DFT results

With RPBE on r2SCAN geometries, we obtain for Cu on Si's site in IrSi (Pnma) (remark: not checked against measurements) a solution energy (against bulk Cu and bulk Si) of 2.49 eV.
Calculations on the Cd<sub>Si</sub> defect in MoSi<sub>2</sub> (moly disilicide) (I4/mmm) (rich limits set by the pure elements or spontaneous vacancies, ignoring other compounds) with RPBE on r2SCAN geometries (remark: not checked against measurements; may not be converged with the cell's size) yield a solution energy (Mo-rich, Cd from bulk Cd) of 2.01 eV and a solution energy (Si-rich, Cd from bulk Cd) of 2.70 eV.
With PBEsol on r2SCAN geometries, we obtain for K on Ru's site in RuTi (Pm-3m) (rich limits set by the pure elements or spontaneous vacancies, ignoring other compounds) (remark: not checked against measurements) a solution energy (Ru-rich, K from bulk K) of 7.34 eV and a solution energy (Ti-rich, K from bulk K) of 5.83 eV.
Calculations on the Ge<sub>Nb</sub> defect in NbN (niobium(III) nitride) (P-6m2) (rich limits set by the pure elements or spontaneous vacancies, ignoring other compounds) with optB86b-vdW on r2SCAN geometries (remark: not checked against measurements) yield a solution energy (Nb-rich, Ge from bulk Ge) of 4.46 eV and a solution energy (N-rich, Ge from bulk Ge) of 1.79 eV.
Calculations on the Os<sub>Sc</sub> defect in Al<sub>3</sub>Sc (scandium trialuminide) (Pm-3m) with RPBE on r2SCAN geometries (remark: not checked against measurements) yield a solution energy (against bulk Os and bulk Sc) of 2.14 eV.
With r²SCAN, we obtain for zinc interstitial in amorphous Si<sub>2</sub>N<sub>2</sub>O (charge +1, Fermi level at mid-gap, mean over cells' lowest sites) (remark: not checked against measurements; a learned potential made the glass; the guest binds to a flaw of the glass in some cells) a solution energy (against bulk Zn) of 2.02 eV and a solution energy (against a free Zn atom) of 0.54 eV.
With r²SCAN, we obtain for interstitial Ag in W (Pm-3n) (remark: not checked against measurements) a solution energy (against bulk Ag) of 9.76 eV.
With r²SCAN, we obtain for an extra Ni atom in amorphous SiBCN with 8% H (charge -1, Fermi level at mid-gap, mean over cells' lowest sites) (remark: not checked against measurements; the glass is a bond-switching model; the guest binds to a flaw of the glass in some cells; the glass settled further in some cells) a solution energy (against bulk Ni) of 0.99 eV and a solution energy (against a free Ni atom) of -3.60 eV.
With optB86b-vdW on r2SCAN geometries, we obtain for Ca on Si's site in Mo3Si (Pm-3n) (remark: not checked against measurements) a solution energy (against bulk Ca and bulk Si) of 4.79 eV.
Calculations on the Ta<sub>Mo</sub> defect in MoN (molybdenum mononitride) (Pnma) with PBEsol on r2SCAN geometries (remark: not checked against measurements; the perfect host can distort, which makes this less sure) yield a solution energy (against bulk Ta and bulk Mo) of -1.07 eV.
With PBEsol on r2SCAN geometries, we obtain for the Nb<sub>Al</sub> defect in PtAl<sub>2</sub> (platinum dialuminide) (Fm-3m) (rich limits set by the pure elements or spontaneous vacancies, ignoring other compounds) (remark: not checked against measurements) a solution energy (Pt-rich, Nb from bulk Nb) of 0.21 eV and a solution energy (Al-rich, Nb from bulk Nb) of 1.51 eV.
Calculations on the Pt<sub>i</sub> defect in MoC (molybdenum monocarbide) (P-6m2) with RPBE on r2SCAN geometries (remark: not checked against measurements; it pushes an atom of C off its site) yield a solution energy (against bulk Pt) of 9.51 eV.
With RPBE on r2SCAN geometries, we obtain for the Y<sub>Ti</sub> defect in TiB<sub>2</sub> (titanium diboride) (P6/mmm) (rich limits set by the pure elements or spontaneous vacancies, ignoring other compounds) (remark: not checked against measurements; may not be converged with the cell's size) a solution energy (Ti-rich, Y from bulk Y) of 2.70 eV and a solution energy (B-rich, Y from bulk Y) of -0.40 eV.
Calculations on a single Y interstitial in amorphous SiOₓ, x = 1.5 (charge +3, Fermi level at mid-gap, mean over cells' lowest sites) with HSE06 on r2SCAN geometries (remark: not checked against measurements; the glass is a bond-switching model; the glass settled further in some cells) yield a solution energy (against a free Y atom) of -1.35 eV.
Calculations on the Pd<sub>Al</sub> defect in OsAl (Pm-3m) (rich limits set by the pure elements or spontaneous vacancies, ignoring other compounds) with RPBE on r2SCAN geometries (remark: not checked against measurements) yield a solution energy (Os-rich, Pd from bulk Pd) of 1.31 eV and a solution energy (Al-rich, Pd from bulk Pd) of 2.04 eV.
With PBEsol on rescaled r2SCAN geometries, we obtain for P at a vacancy trap on the N sublattice of TaN (tantalum(III) nitride) (P-6m2) (P next to 6 Ta and 8 N, including the vacancy's formation, P taken from PH3 with release of H2, removed N referred to the pure element) (remark: not checked against measurements) a solution energy (without zero-point energy) of 3.24 eV and a solution energy (with zero-point energy from r2SCAN) of 3.10 eV.
Calculations on silver interstitial in amorphous ZrB<sub>2</sub> (relaxed from the largest voids, mean over sites) with r²SCAN (remark: not checked against measurements; a learned potential made the glass) yield a solution energy (against bulk Ag) of 1.27 eV.
With optB86b-vdW on r2SCAN geometries, we obtain for the Ir<sub>P</sub> defect in MoP (molybdenum monophosphide) (P-6m2) (remark: not checked against measurements) a solution energy (against bulk Ir and bulk P) of 3.87 eV.
With RPBE on r2SCAN geometries, we obtain for the Sc<sub>Ta</sub> defect in Ta (elemental tantalum) (Im-3m) (remark: not checked against measurements) a solution energy (against bulk Sc) of 0.87 eV.
With RPBE on r2SCAN geometries, we obtain for interstitial Re in TaC (Fm-3m) (remark: not checked against measurements) a solution energy (against bulk Re) of 10.24 eV.
With r²SCAN, we obtain for the Ag<sub>Ni</sub> defect in Ni<sub>3</sub>Si (trinickel silicide) (Pm-3m) (rich limits set by the pure elements or spontaneous vacancies, ignoring other compounds) (remark: not checked against measurements) a solution energy (Ni-rich, Ag from bulk Ag) of 1.98 eV and a solution energy (Si-rich, Ag from bulk Ag) of 1.40 eV.
Calculations on one Ne atom in amorphous Y2Si2O7 (at one cell's lowest site, centred 2.56 Å from the nearest atom of the undisturbed glass, closest contact Ne to O 2.64 Å) with r2SCAN+rVV10 (remark: not checked against measurements; a learned potential made the glass) yield a solution energy (from the free gas, negative if bound) of -0.03 eV and a zero-point correction to the solution energy of 0.02 eV.
With r²SCAN, we obtain for beryllium interstitial in amorphous Ru<sub>80</sub>P<sub>20</sub> (relaxed from the largest voids, mean over sites) (remark: not checked against measurements; a learned potential made the glass) a solution energy (against bulk Be) of -0.63 eV and a solution energy at the easiest hop's saddle (against bulk Be) of 0.50 eV.
Calculations on the Cd<sub>Sc</sub> defect in ScAl (Pm-3m) with RPBE on r2SCAN geometries (remark: not checked against measurements) yield a solution energy (against bulk Cd and bulk Sc) of 1.18 eV.